Computed values

Sr2GdSbO6 in Fm-3m; PBE+U; magnetic moment: 0.70 μ_B/atom
Fe3Co2Mn in P-3m1; optB86b-vdW; magnetic moment: 2.08 μ_B/atom